Computed values

Task: estimate the a mean-field microkinetic model on optB88-vdW//rev-vdW-DF2 (worse than guessing on published processes) result for thermal Ir ALD on Ir(111) with (EtCp)Ir(COD) as the precursor and (CH3)3CNH2 as the co-reactant (doses: 10 Pa for 2 s then 100 Pa for 10 s, with 5 s purges, cod: 1,5-cyclooctadiene) (remark: this model missed its lab check; the model has no sink for the precursor's carbon, so any that stays limits growth; no growth of Ir, with solid C favoured; that may be false, as this functional puts deposition too far uphill).
Answer: net Ir loading per cycle at T = 200 °C 0.00 atoms/nm², net Ir loading per cycle at T = 300 °C 0.00 atoms/nm² and net Ir loading per cycle at T = 400 °C 0.00 atoms/nm²